Calculated properties

According to G0W0@r2SCAN + r2SCAN relaxation energies, Sb at the Al position (SbAl) in alpha-Al<sub>2</sub>O<sub>3</sub> [R-3c, #167] (remark: a charge may not be stable; the host's gap may be too narrow; not converged with the cell's size; not checked against measurements) has a transition level above valence band (0/-1) of 7.70 eV and a transition level above valence band (-1/-2) of 7.76 eV. At the hybrid DFT (HSE06) level, Nb at the Zr position (NbZr) in lead zirconium titanium oxide (Pb<sub>2</sub>ZrTiO<sub>6</sub>) [R3m, #160] (remark: less sure for a partly filled d or f shell; a charge may not be stable; the host's gap is unsure; this method missed its lab check) shows a transition level above valence band (+1/0) of 3.23 eV and a transition level below conduction band (+1/0) of 0.70 eV. According to DD-r2SCAN, Hg at the Hf position (HgHf) in monoclinic HfO<sub>2</sub> [P2<sub>1</sub>/c, #14] (overall spin moment 1 μB when the defect charge is -3, 0 μB when it is -4, metastable arrangement when it is -3) (remark: one charge is never the lowest (negative U); it has rearranged away from the named sites) has a transition level above valence band (-3/-4) of 4.37 eV and a transition level below conduction band (-3/-4) of 2.21 eV. At the hybrid DFT (HSE06) level, the As interstitial (As<sub>i</sub>) in ceria (CeO<sub>2</sub>) [Fm-3m, #225] (remark: a lower state may be missing; r2SCAN misplaces the host's 4f levels; an unsure finite-size correction; the host's gap may be too narrow; this method missed its lab check) shows a transition level above valence band (+5/+3) of 1.74 eV and a transition level below conduction band (+5/+3) of 1.89 eV. According to r2SCAN with HSE06 band edges, the Zn interstitial (Zn<sub>i</sub>) in alpha-Ge (remark: an unsure finite-size correction; a charge may not be stable; a lower state may be missing; spin-orbit coupling matters here, and is left out; this method missed its lab check) has a transition level above valence band (+2/+1) of 0.01 eV and a transition level below conduction band (+2/+1) of 0.75 eV. According to DD-r2SCAN, the Pt interstitial (Pt<sub>i</sub>) in β-Si<sub>3</sub>N<sub>4</sub> (overall spin moment 0 μB when the defect charge is 0, 1 μB when it is -1) (remark: one charge is never the lowest (negative U)) has a transition level above valence band (0/-1) of 4.81 eV and a transition level below conduction band (0/-1) of 2.14 eV. At the hybrid DFT (HSE06) level, Ru on W's site beside a vacancy of Se in free-standing monolayer 2H-WSe2 (remark: such values missed their lab check) shows a transition level above valence band (+1/0) of 0.17 eV, a transition level below conduction band (+1/0) of 1.90 eV, a transition level relative to the vacuum level (+1/0) of -5.30 eV, a transition level above valence band (0/-1) of 1.66 eV, a transition level below conduction band (0/-1) of 0.41 eV and a transition level relative to the vacuum level (0/-1) of -3.81 eV. According to DD-RSH-CAM, interstitial Mg in h-BN [P63/mmc] (remark: a lower state may be missing; the carriers may be the host's own; this method missed its lab check) has a transition level above valence band (+2/+1) of 4.65 eV, a transition level below conduction band (+2/+1) of 2.08 eV, a transition level above valence band (+1/0) of 5.15 eV and a transition level below conduction band (+1/0) of 1.58 eV.